DFT results

At the optB88-vdW level, substitutional In on the Sn site (In_Sn) in trigonal Se6 Sn2 Ti1 [P3̄m1, trigonal] (1 out of 8) (remark: doubtful) shows a M_tot per cell of 0.973 μB.